Calculated properties

| compound | space group | case | theory | remark | defect formation energy [eV] |
|---|---|---|---|---|---|
| tetragonal HfAuAg | #129 | neutral Ag-on-Au antisite, 24 atoms per supercell, pure elements as reference | LAK | doubtful: it includes the strain energy of another functional's geometry | 1.0 |
| orthorhombic Y$_2$BiSbO$_8$ | #65 | neutral O vacancy defect (next to 1 Sb and 2 Y), 24 atoms per supercell, pure elements as reference | hybrid DFT (HSE06) | doubtful: it includes the strain energy of another functional's geometry | 2.6 |
| BaAuAl6 | P4/mmm | neutral Al vacancy (9-fold site), 32-atom cell, from the pure elements | DFT (r2SCAN) | - | 1.5 |
| calcite-type FeBO$_3$ | - | neutral O interstitial, 40 atoms per supercell, pure elements as reference | hybrid DFT (HSE06) | doubtful: it includes the strain energy of another functional's geometry | 3.4 |
| tetragonal CaNi$_8$ | #139 | neutral N interstitial, 27 atoms per supercell, pure elements as reference | DFT (r2SCAN) | - | -0.1 |
| orthorhombic YZr$_5$Zn$_6$ | #71 | neutral Zn vacancy defect (next to 1 Y, 6 Zn and 7 Zr), 24 atoms per supercell, pure elements as reference | r2SCAN+SOC | doubtful: it includes the strain energy of another functional's geometry | 1.9 |
| Cr8Co | I4/mmm | neutral Cr vacancy (next to 2 Co and 6 Cr), 27-atom cell, Co-rich | MACE-MPA-0 (machine-learned potential) | - | 2.5 |
| monoclinic ordered Cd$_{0.4}$Zn$_{0.6}$Te | #8 | neutral Te vacancy defect (site 5 of 5), 30 atoms per supercell, pure elements as reference | BEEF-vdW | doubtful: it includes the strain energy of another functional's geometry | 1.7 |